Calculated properties

At the rev-vdW-DF2 level, the reaction Ru(dmbd)(CO)3(g) + 6 AlH3(N(CH3)3)(g) → RuAl6(s) + 6 N(CH3)3(g) + 2 CH3CHCH2(g) + 3 CO(g) + 8 H2(g) (dmbd: 2,3-dimethylbutadiene) (remark: this method missed its lab check, putting depositions too far uphill) shows an electronic contribution to the reaction energy of 0.61 eV, a reaction Gibbs energy at 200 °C with all gaseous species at partial pressures of 1 bar of -7.26 eV, a reaction Gibbs energy at 300 °C with all gaseous species at partial pressures of 1 bar of -8.80 eV and a reaction Gibbs energy at 400 °C with all gaseous species at partial pressures of 1 bar of -10.35 eV.